DFT results

## conversion of the SiCl3OC(CH3)(CHC(CH3)(O)) adsorbate to acetylacetonate and SiCl3 adspecies at the Si-terminated (011) surface of the MnP-type phase of RhSi (unit cell with b < a < c), acac: acetylacetonate
RPBE//rev-vdW-DF2 results
remark: a lower, chelated state may have been missed
activation barrier from the adsorbed reactant: 1.82 eV

## cyclo[C(CHC)CHCHCHCHCH](ads) + O(ads) → cyclo[C(CC)CHCHCHCHCH](ads) + OH(ads) on Mo(111)
RPBE//rev-vdW-DF2 results
activation barrier from the separately adsorbed reactants: 1.54 eV

## Lu2Au2In (P4/mbm, tetragonal), r2SCAN-optimized geometry
r2SCAN + SOC + Boltzmann transport with a constant mean free path results
remark: the same calculation in r2SCAN missed its lab check; so anisotropic that a polycrystal's value can lie far from the mean
ordinary weak-field Hall coefficient at 295 K (negative if electron-like) (field along a): 2.94 ×10⁻¹⁰ m³/C
ordinary weak-field Hall coefficient at 295 K (negative if electron-like) (field along c): -5.91 ×10⁻¹⁰ m³/C
ordinary weak-field Hall coefficient at 295 K (negative if electron-like) (averaged over directions): -0.012 ×10⁻¹⁰ m³/C

## amorphous InGaZnO4, O atom (bonded to 2 In and 1 Ga at 1.80 to 2.12 Å), sample 3, generated by quenching, no defect introduced
DFT-r2SCAN results
remark: such values missed their lab check; a learned potential made the glass
quadrupole coupling C_Q of ¹⁷O: 6.27 MHz
field-gradient asymmetry η: 0.40

## amorphous In-Ga-Zn-O (In:Ga:Zn = 1:3:2), O atom (bonded to 1 In, 1 Ga and 1 Zn at 1.85 to 2.17 Å), sample 1, generated by quenching, no defect introduced
DFT-r2SCAN results
remark: such values missed their lab check; a learned potential made the glass
quadrupole coupling C_Q of ¹⁷O: 6.10 MHz
field-gradient asymmetry η: 0.06

## ruthenium aluminide (Pm-3m, cubic), Ru-site In (InRu)
DFT-PBEsol results
remark: not checked against measurements
formation energy relative to that of In's most stable site (extreme Ru-rich limit, where a native defect costs no energy): 1.19 eV
formation energy relative to that of In's most stable site (extreme Al-rich limit, where a native defect costs no energy): 0.00 eV
formation energy relative to that of In's most stable site (chemical potentials midway between their two extremes): 0.06 eV

## 4H-SiC (P63mc), B on Si's site next to a vacancy of C, 4H polytype, charge 0, spin 1/2, on the hexagonal site of C and the quasi-cubic site of Si, about Cs symmetry, nucleus: C with 4 Si at 1.87 to 1.88 Å, 1.88 Å from the atom with the most spin
DD-PBE0 on HSE06 geometries results
isotropic ¹³C hyperfine coupling a: 12.7 MHz
axial ¹³C hyperfine coupling b (A∥ = a + 2b): 3.57 MHz
net spin on the atom (in its Voronoi cell): 0.038 electrons

## two-step Ir-on-Ir(111) thermal ALD (first Ir(MeCp)(1,3-cyclohexadiene), then H2O2), doses: 10 Pa for 2 s then 100 Pa for 10 s, with 5 s purges, chd: 1,3-cyclohexadiene
a mean-field microkinetic model on optB88-vdW//rev-vdW-DF2 (worse than guessing on published processes) results
remark: this model missed its lab check; the model has no sink for the precursor's carbon, so any that stays limits growth; no sign that the precursor is stable; near this end, the outcome rests on a by-product's vapour pressure, which is very unsure
highest temperature of the ALD window (scanned from 50 to 400 °C): 400 °C

## nickel–bismuth neutral-atom pair in isolation, zero of energy at infinitely separated atoms, lowest electronic state obtained
scalar-relativistic PBE0 results
remark: not checked against measurements; lacks spin-orbit coupling, which matters here
interaction energy (1.6 Å apart): 11.81 eV
interaction energy (1.8 Å apart): 3.537 eV
interaction energy (2 Å apart): -0.058 eV
interaction energy (2.2 Å apart): -1.476 eV

## complexation reaction [Ca(H2O)9]²⁺ + Cl⁻ → [CaCl(H2O)6]⁺ + 3 H2O in water
r2SCAN-D4/SMD//B3LYP-D4 with no outer waters results
remark: the same calculation in ωB97M-V/SMD missed its lab check; the method's mean absolute error on like measurements is 8.8 log units
log10 of the binding constant at 25 °C: 7.4

## O vacancy with added H near the HfO2/Si(001) interface, 0.3 Å into the amorphous HfO2 from interface 1, the upper (001) face of Si against HfO2
TASK results
remark: one site in one model; the passivant doesn't stay bonded at the defect; its depth differs with its charge; the same calculation in HSE06 missed its lab check
transition level above valence band of Si (+1/-1): 0.96 eV

## hafnium silicate (I4_1/amd, tetragonal), oxygen–silicon divacancy (VO–VSi), charge -3, spin 1/2, about Cs symmetry, nucleus: O with 1 Si at 1.60 Å and 2 Hf at 2.11 to 2.25 Å, 5.74 Å from the atom with the most spin
PBEsol on HSE06 geometries results
isotropic ¹⁷O hyperfine coupling a: -17.6 MHz
axial ¹⁷O hyperfine coupling b (A∥ = a + 2b): -1.17 MHz
quadrupole coupling eQVzz/h of ¹⁷O: -2.52 MHz
net spin on the atom (in its Voronoi cell): 0.009 electrons

## amorphous In-Ga-Zn-O (In:Ga:Zn = 4:1:1), In atom (bonded to 6 O; 3.90 Å from the defect) at interstitial H (charge -1; as H on metal; nearest metals In at 1.7 Å, In at 2.1 Å, In at 3.1 Å, Ga at 3.2 Å and Ga at 3.4 Å)
HSE06 on r2SCAN geometries results
remark: such values missed their lab check, which had only other elements; a learned potential made the glass; usually not the lowest form at this charge; the sign means little, as η is near 1
quadrupole coupling C_Q of ¹¹⁵In: 201 MHz

## gaseous Ge(OMe)⁻, triplet, anion of: methoxogermanium
ωB97M-V//ωB97X-D3(BJ) results
remark: the singlet is spin-contaminated, so the true gap is probably about twice this
electronic energy of the singlet relative to the triplet: 0.19 eV

## γ-indium monoselenide, Se-site Ge (GeSe), site 3a, first coordination shell 3 × In, average site–In distance 2.65 Å
DD-RSH-CAM results
transition level above valence band (0/-1): 0.77 eV
transition level below conduction band (0/-1): 0.67 eV

## the aqueous cleavage of the Si-Si bond of Si(OH)F2-SiH3 (a cluster model of silicon) by F⁻, 3 further explicit waters, etchant at 1 mol/L, associative path
ωB97M-V/C-PCM//B3LYP-D4 results
remark: this method missed its lab check
Gibbs energy barrier at 25 °C (largest rise from the reactants or any minimum reached first): 66.5 kJ/mol
log10 of the Eyring rate per bond in s⁻¹ (25 °C, 1 mol/L of etchant): 1.1